Simulation summary

Task: estimate the r2SCAN+U result for NiGaAlO4 (space group Imma).
Answer: bulk over shear modulus 2.07, longitudinal sound speed 8.16 km/s, transverse sound speed 4.42 km/s, mean sound speed 4.94 km/s, Debye temperature 690 K and minimum lattice thermal conductivity 2.1 W/(m K)

Q: What does DFT (r2SCAN) give for Er2WO6 (space group P2/c, monoclinic)?
A: The bulk over shear modulus is 2.07, the longitudinal sound speed is 5.58 km/s, the transverse sound speed is 3.03 km/s, the mean sound speed is 3.38 km/s, the Debye temperature is 438 K and the minimum lattice thermal conductivity is 1.2 W/(m K).

Task: estimate the r2SCAN+rVV10 result for MgZnSnSe4 (space group I-4, tetragonal).
Answer: bulk over shear modulus 1.91, longitudinal sound speed 3.66 km/s, transverse sound speed 2.03 km/s, mean sound speed 2.26 km/s, Debye temperature 226 K and minimum lattice thermal conductivity 0.48 W/(m K)

Task: estimate the DFT (r2SCAN) result for CoPdGa2 (space group P4/mmm, tetragonal) (remark: metallic, and in good metals electrons carry most of the heat).
Answer: bulk over shear modulus 2.77, longitudinal sound speed 5.07 km/s, transverse sound speed 2.50 km/s, mean sound speed 2.81 km/s, Debye temperature 355 K and minimum lattice thermal conductivity 1.0 W/(m K)

Q: What does DFT (r2SCAN) give for Ba8IrPd3 (space group C222, orthorhombic) (remark: metallic, and in good metals electrons carry most of the heat)?
A: The bulk over shear modulus is 1.95, the longitudinal sound speed is 2.29 km/s, the transverse sound speed is 1.26 km/s, the mean sound speed is 1.41 km/s, the Debye temperature is 117 K and the minimum lattice thermal conductivity is 0.21 W/(m K).

Task: estimate the DFT (r2SCAN) result for MnCrVS4 (space group Cm, monoclinic).
Answer: bulk over shear modulus 1.56, longitudinal sound speed 5.94 km/s, transverse sound speed 3.49 km/s, mean sound speed 3.87 km/s, Debye temperature 448 K and minimum lattice thermal conductivity 1.1 W/(m K)

Q: What does DFT (r2SCAN) give for silver antimonate (space group C2/m, monoclinic)?
A: The bulk over shear modulus is 4.09, the longitudinal sound speed is 4.50 km/s, the transverse sound speed is 1.93 km/s, the mean sound speed is 2.18 km/s, the Debye temperature is 268 K and the minimum lattice thermal conductivity is 0.79 W/(m K).

Q: What does DFT (r2SCAN) give for Sc5Pd4Al (space group P4/mmm, tetragonal) (remark: metallic, and in good metals electrons carry most of the heat)?
A: The bulk over shear modulus is 2.58, the longitudinal sound speed is 5.18 km/s, the transverse sound speed is 2.62 km/s, the mean sound speed is 2.94 km/s, the Debye temperature is 332 K and the minimum lattice thermal conductivity is 0.84 W/(m K).

Task: estimate the DFT (r2SCAN) result for Zr4N (space group Pm-3m) (remark: metallic, and in good metals electrons carry most of the heat).
Answer: bulk over shear modulus 1.88, longitudinal sound speed 5.95 km/s, transverse sound speed 3.32 km/s, mean sound speed 3.69 km/s, Debye temperature 412 K and minimum lattice thermal conductivity 0.98 W/(m K)

Q: What does DFT (r2SCAN) give for Sr2Au3Sn6 (space group P-62m, hexagonal) (remark: metallic, and in good metals electrons carry most of the heat)?
A: The bulk over shear modulus is 3.74, the longitudinal sound speed is 3.12 km/s, the transverse sound speed is 1.39 km/s, the mean sound speed is 1.57 km/s, the Debye temperature is 155 K and the minimum lattice thermal conductivity is 0.36 W/(m K).

Task: estimate the DFT (r2SCAN) result for HfPt6Zn (space group P4/mmm) (remark: metallic, and in good metals electrons carry most of the heat).
Answer: bulk over shear modulus 2.62, longitudinal sound speed 4.37 km/s, transverse sound speed 2.20 km/s, mean sound speed 2.46 km/s, Debye temperature 295 K and minimum lattice thermal conductivity 0.79 W/(m K)

Q: What does DFT (r2SCAN) give for GaAl2B28 (space group P1, triclinic)?
A: The bulk over shear modulus is 1.09, the longitudinal sound speed is 11.9 km/s, the transverse sound speed is 7.65 km/s, the mean sound speed is 8.40 km/s, the Debye temperature is 1256 K and the minimum lattice thermal conductivity is 3.8 W/(m K).